First-principles data

We ran optB88-vdW on a neutral Se-site vacancy (V_{Se}) (next to 2 Mo and 1 Ti) in WTiMo2Se8 (space group Pmm2, No. 25) (24 atoms per supercell) and found that its density of states within about 0.4 eV of the Fermi energy is 0.258 states/eV per atom. When YSc2Ni3 (space group P4/mmm) is calculated with GGA-PBEsol, the formation energy from the elements is -0.4 eV per atom. We ran PET-OMat-S (machine-learned potential) on TaCo8 (space group I4/mmm) and found that its Voigt–Reuss–Hill shear modulus is 85.21 GPa, its modulus of elasticity (Hill average) is 222.0 GPa, its elastic stiffness constant C11 is 319.4 GPa, its elastic stiffness constant C12 is 86.33 GPa, its elastic stiffness constant C13 is 154.0 GPa and its elastic stiffness constant C33 is 260.5 GPa. We ran HSE03 on the (110) surface of MgSn2Sb2 (space group Cmc21) (9.1 Å film) and found that its computed smallest direct gap is 0.339 eV.